According to DFT (r2SCAN), Ta₂RuFe₃ intermetallic (space group P6₃/mmc, no. 194) has an a-axis lattice constant of 4.869 angstrom, a unit-cell parameter c of 8.164 angstrom, a mass per unit volume of 12.49 g/cm³, a mean NN distance of 2.552 angstrom and a minimum interatomic distance of 2.370 angstrom.
According to hybrid DFT (HSE06), a (100)-oriented surface of indium gallium arsenide (In₄GaAs₅) (space group I4̄, no. 82) (t_film = 19.0 Å) (remark: doubtful: it includes the strain energy of another functional's geometry) has a surface formation energy of 0.9 J m-2.
According to DFT (r2SCAN), V₄Al₅ intermetallic (space group I4/mmm, no. 139) has an atomic volume of 14 Å³ per atom.
According to DFT-PBEsol, AgTeCl₂F₄ (space group I4/mmm, no. 139) has a density of states within about 0.4 eV of the Fermi energy of 0.153 states/eV per atom.
According to r2SCAN+SOC, a (110)-oriented surface of zirconium tin telluride (ZrSnTe₄) (space group Imma, no. 74) (t_film = 8.4 Å) has an ionization potential of 5.5 eV.
According to DFT (r2SCAN), magnesium rhodium bismuth oxide (MgRh₂BiO₆) (space group R3, no. 146) has a density of states within about 0.4 eV of the Fermi energy of 0.274 states/eV per atom.
At the PET-OMat-S (machine-learned potential) level, a (110)-oriented surface of MgSc₂Ni intermetallic (space group P4/mmm, no. 123) (t_film = 4.5 Å) shows a surface formation energy of 1.0 J m-2.
According to DFT (r2SCAN), a (101̄0)-oriented surface of Zr₂TiAl₃ intermetallic (space group P6₃/mmc, no. 194) (t_film = 14.0 Å) has a mean NN distance of 2.778 angstrom, a geometric slab thickness excluding atomic radii of 12.85 angstrom and a minimum interatomic distance of 2.579 angstrom.
At the DFT-PBEsol level, neutral V_Ti in TiAl₆ intermetallic (space group C2/m, no. 12) (Ti-rich case, periodic cell with 56 atoms) shows a ΔEf of 1.8 eV.
According to DFT (r2SCAN), a (001)-oriented surface of orthorhombic perovskite calcium zirconate (t_film = 5.6 Å) has an ionization potential of 5.9 eV.
At the DFT-PBEsol level, Ga₂Al₃As₄Sb (space group Imm2, no. 44) shows a bulk elastic modulus of 67 GPa.
At the DFT-PBEsol level, CaHfIr intermetallic (space group P4/nmm, no. 129) shows a bulk elastic modulus of 75 GPa.
According to HSE06+D3, a two-dimensional structure of tin platinum sulfide (SnPt₃S₈) (space group P2/m, no. 10) (1-layer slab) has a cleavage energy Ecl of 0.3 J m-2.
According to DFT (r2SCAN), Bi_Ge in CdZnSiGeAs₄ (space group I4̄, no. 82) (site fraction 1/5) has an a-axis lattice constant of 5.803 angstrom, a unit-cell parameter c of 11.33 angstrom, an average nearest-neighbor distance at the 4-coordinate dopant site of 2.744 angstrom and a ΔV/V (per-atom volumes) of 2.538 %.
According to SCAN, Cd_Zn in TiZnGa intermetallic (space group P6₃/mmc, no. 194) (x_Cd = 25%) (remark: doubtful: the average over energy may be far from the value at the Fermi level itself, and can even change the other way) has a density of states within about 0.4 eV of the Fermi energy of 0.448 states/eV per atom.
At the MACE-MPA-0 (machine-learned potential) level, Ca2LaNi (space group P4mm) shows a Hill shear modulus of 12.37 GPa, an E_VRH of 31.89 GPa, a single-crystal elastic constant C11 of 57.97 GPa, a single-crystal elastic constant C12 of 5.51 GPa, a single-crystal elastic constant C13 of 12.68 GPa and a single-crystal elastic constant C33 of 49.36 GPa.